clean Cu(111) surface, reaction Si(NCO)4 → Si(NCO)3* + NCO* at a full inhibitor layer of butanethiol (bound by BuSH → C4H9S* + ½ H2; 6.1 per nm²), lateral cell area 1.48 nm², under 10 Pa of gas by transition-state theory on rev-vdW-DF2//r2SCAN+rVV10 (remark: not checked against measurements; from a constrained structure, not a true saddle; includes a rearrangement of the surface; the final products' energy is unknown; the inhibitors move aside, over an unknown barrier; with estimated vibrations) -> log₁₀ of the net reaction rate per surface site (s⁻¹) at 150 °C, side reactions ignored -69.4, log₁₀ of the net reaction rate per surface site (s⁻¹) at 250 °C, side reactions ignored -56.5, log₁₀ of the net reaction rate per surface site (s⁻¹) at 350 °C, side reactions ignored -47.8